Crystal, Method, Remark, Result, lab value
"trigonal CaZn2As2(0001) covered by orthorhombic ruthenium diboride (110), fit 4", r2SCAN+rVV10 with HSE06 band edges, this method failed a lab check: a barrier's change between two metals on one substrate, barrier height ΦBn 0.840 eV; barrier height ΦBp 0.373 eV, -
I4/mmm HfH2(101) on I-42d AgInTe2(001), r2SCAN+rVV10 with HSE06 band edges, this method failed a lab check: a barrier's change between two metals on one substrate, barrier height ΦBn 0.625 eV; barrier height ΦBp 0.172 eV, -
Fm-3m Ir(111) on P63/mmc Sc2O2S(0001), r2SCAN+rVV10 with HSE06 band edges, this method failed a lab check: a barrier's change between two metals on one substrate, barrier height ΦBn 1.64 eV; barrier height ΦBp 1.61 eV, -
"orthorhombic zinc orthostannate (010) [spinel (110)] covered by cubic niobium monoxide (110), fit 2", r2SCAN+rVV10 with HSE06 band edges, this method failed a lab check: a barrier's change between two metals on one substrate, barrier height ΦBn 0.398 eV; barrier height ΦBp 2.42 eV, -
P21/m Nb2Se3(10-1) on Fm-3m LiI(110), r2SCAN+rVV10 with HSE06 band edges, this method failed a lab check: a barrier's change between two metals on one substrate, barrier height ΦBn 3.37 eV; barrier height ΦBp 1.59 eV, -
thallium on zinc telluride (110), r2SCAN with HSE06 band edges, this method failed a lab check: a barrier's change between two contacts on one III–V crystal; this method failed a lab check: a barrier's change between two nitrides or other such compounds on Si or Ge, barrier height ΦBn 1.25 eV; barrier height ΦBp 0.708 eV, -
cubic lithium zinc nitride (110) covered by hexagonal technetium(10-11), r2SCAN+rVV10 with HSE06 band edges, this method failed a lab check: a barrier's change between two metals on one substrate, barrier height ΦBn 0.311 eV; barrier height ΦBp 1.59 eV, -
bismuth on aluminum antimonide (001), r2SCAN with HSE06 band edges, this method failed a lab check: a barrier's change between two contacts on one III–V crystal; this method failed a lab check: a barrier's change between two nitrides or other such compounds on Si or Ge, barrier height ΦBn 0.939 eV; barrier height ΦBp 0.632 eV, -
cubic zinc selenide (100) covered by tetragonal titanium aluminide (110), r2SCAN+rVV10 with HSE06 band edges, this method failed a lab check: a barrier's change between two metals on one substrate, barrier height ΦBn 0.972 eV; barrier height ΦBp 1.37 eV, -
trigonal SrMg2Bi2(0001) covered by hexagonal neodymium(0001), r2SCAN+rVV10 with HSE06 band edges, this method failed a lab check: a barrier's change between two metals on one substrate; 4f levels left out, barrier height ΦBn 0.284 eV, -
monoclinic lanthanum oxyorthosilicate (010) covered by hexagonal technetium(0001), r2SCAN+rVV10 with HSE06 band edges, this method failed a lab check: a barrier's change between two metals on one substrate, barrier height ΦBn 2.34 eV; barrier height ΦBp 3.90 eV, -
iridium(111) deposited on calcium carbonate (10−14) (calcite type), r2SCAN+rVV10 with HSE06 band edges, -, barrier height ΦBn 4.04 eV, -
P63/mmc AlTi4N3(0001) on F-43m BeSe(110), r2SCAN+rVV10 with HSE06 band edges, this method failed a lab check: a barrier's change between two metals on one substrate, barrier height ΦBn 0.865 eV; barrier height ΦBp 2.47 eV, -
"P63/mmc Ta3AlC2(0001) on R-3m CaCN2(11-20), fit 2", r2SCAN+rVV10 with HSE06 band edges, this method failed a lab check: a barrier's change between two metals on one substrate, barrier height ΦBn 1.96 eV; barrier height ΦBp 2.89 eV, -
nickel germanide on aluminum phosphide (001), r2SCAN with HSE06 band edges, this method failed a lab check: a barrier's change between two contacts on one III–V crystal; this method failed a lab check: a barrier's change between two nitrides or other such compounds on Si or Ge, barrier height ΦBn 0.779 eV; barrier height ΦBp 1.48 eV, -
Fm-3m Au(100) on Pnma Mg2SiO4(100), r2SCAN+rVV10 with HSE06 band edges, this method failed a lab check: a barrier's change between two metals on one substrate, barrier height ΦBn 4.31 eV; barrier height ΦBp 2.47 eV, -
orthorhombic lanthanum borate (101) covered by monoclinic tantalum triselenide (001), r2SCAN+rVV10 with HSE06 band edges, this method failed a lab check: a barrier's change between two metals on one substrate, barrier height ΦBn 5.43 eV; barrier height ΦBp 1.30 eV, -
triclinic calcium pyrovanadate (101) covered by orthorhombic Y4C5(110), r2SCAN+rVV10 with HSE06 band edges, this method failed a lab check: a barrier's change between two metals on one substrate, barrier height ΦBn 0.638 eV; barrier height ΦBp 3.87 eV, -
molybdenum(110) deposited on K-ended potassium magnesium fluoride (001) (cubic perovskite type), r2SCAN+rVV10 with HSE06 band edges, -, barrier height ΦBn 5.35 eV, -
I4/mmm HfH2(112) on P41212 SiO2(001), r2SCAN+rVV10 with HSE06 band edges, this method failed a lab check: a barrier's change between two metals on one substrate, barrier height ΦBn 2.63 eV; barrier height ΦBp 4.93 eV, -
orthorhombic Ba2PdF6(100) covered by monoclinic CuAl(001), r2SCAN+rVV10 with HSE06 band edges, this method failed a lab check: a barrier's change between two metals on one substrate, barrier height ΦBn 1.39 eV; barrier height ΦBp 2.63 eV, -
palladium(111) deposited on titanium dioxide (101) (rutile structure), r2SCAN+rVV10 with HSE06 band edges, -, barrier height ΦBn 0.817 eV, "Pd on TiO2: Schottky barrier for electrons 0.67 eV (initial value in air, before hydrogen exposure)"
"orthorhombic barium metasilicate (001) covered by cubic aluminum(111), fit 2", r2SCAN+rVV10 with HSE06 band edges, this method failed a lab check: a barrier's change between two metals on one substrate, barrier height ΦBn 1.53 eV; barrier height ΦBp 4.93 eV, -
tetragonal calcium tungstate (001) covered by tetragonal yttrium tetraboride (001), r2SCAN+rVV10 with HSE06 band edges, this method failed a lab check: a barrier's change between two metals on one substrate, barrier height ΦBn 0.442 eV; barrier height ΦBp 5.14 eV, -